First-principles data

crystal	space group	system	functional	remark	result
tantalum arsenide	I4_1md	+1% (001) biaxial strain, out-of-plane dimension fixed	GGA-PBE	-	calculated band gap 0.00 eV
Ge3N8Sn3	Pm	biaxial ε_∥ = -3%, (001) plane	GGA-PBEsol	-	calculated smallest direct gap 0.765 eV
CuAu-ordered AlAs2Ga	P-4m2	-	GGA-PBEsol	-	lattice constant a 4.013 Å; lattice constant c 5.667 Å; density 4.486 g/cm³; mean distance to the nearest neighbour 2.456 Å
PtSi2Ti	Pmn2_1	-	LAK	-	calculated band gap 0.00 eV
Mn4Hf2Si5	Ibam	-	GGA-PBE	-	formation energy -0.57 eV/atom
Ge2NbTi	Pmmm	-	PET-OMat-S (machine-learned potential)	-	shear modulus (Hill average) 49.59 GPa; Young's modulus (Hill average) 132.3 GPa; highest zone-centre vibration of the computed cell 298.2 cm⁻¹; Poisson's ratio (Hill average) 0.335; longitudinal speed of sound in a polycrystal 5.294 km/s; transverse speed of sound in a polycrystal 2.640 km/s
Ge3Si5	P3m1	-	DFT-LDA	without LO-TO splitting	highest zone-center phonon frequency 485 cm-1
AlN4Sc3	R-3m	biaxial ε_∥ = -0.75%, (10-10) plane	GGA-PBEsol	-	volume 10.3 Å³/atom